First-principles data

crystal & space group & case & functional & remark & energy of formation [eV] \\
\hline
orthorhombic Ge2 Ir1 Pd1 & Pmn2$_{1}$ & Ge$_\text{Pd}^{×}$, 32-atom cell, from the pure elements & HSE & doubtful: it includes the strain energy of another functional's geometry & 2.92 \\
hexagonal Ga3 Ir1 Ta2 & P6$_{3}$/mmc & V$_\text{Ga}^{×}$, 36-atom cell, from the pure elements & r2SCAN+SOC & doubtful: it includes the strain energy of another functional's geometry & 1.34 \\
monoclinic Ba1 O6 V2 & C2/m & v$_\text{O}^{×}$ (site 3 of 3), 27-atom cell, from the pure elements & HSE & doubtful: it includes the strain energy of another functional's geometry & 4.10 \\
trigonal Pd1 Pt2 Zn3 Zr3 & P31m & N$_\text{i}^{×}$, 27-atom cell, from the pure elements & r²SCAN & - & -0.66 \\